Computed values

wurtzite GaN [P6<sub>3</sub>mc], complex of a gallium self-interstitial and a scandium-for-gallium substitution / hybrid DFT (HSE06) (remark: Sc_Ga–Ga_i(+3) has rearranged away from the named sites; shallow levels aren't counted) / upper limit of the stable charge-state range 3 e
rhombohedral AgBiSe2 [R-3m], interstitial Ag / r²SCAN with HSE06 band edges / (0/1+) CTL above the VBM 0.72 eV / (0/1+) CTL below the CBM 0.00 eV